First-principles data

- Tl2PtF5 (space group Immm): DFT (r2SCAN) energy separation to the next valence band of the same spin 0.83 eV
- CaMgIn$_{6}$ (space group P$\bar{6}$m2): DFT (r2SCAN) Ca 3d contribution to N(E$_{F}$) in states per eV per Ca atom 0.43, In 5s contribution to N(E$_{F}$) in states per eV per In atom 0.11, In 5p contribution to N(E$_{F}$) in states per eV per In atom 0.37
- BaAu(SeO$_{3}$)$_{2}$ (space group C2/c): r²SCAN shifted to the HSE06 gap theoretical offset of the absorption onset above the band gap 0.04 eV, direct absorption onset at α = 10 μm⁻¹ 2.36 eV, α$_{dir}$(589 nm) 0.00 per μm, maximum theoretical PV efficiency for a 0.5-micrometer-thick absorber (direct absorption only) 5.2 %
- LaRh$_{2}$Al$_{9}$ (space group I4$_{1}$/amd): DFT (r2SCAN) density of states at the Fermi level 0.38 per eV per atom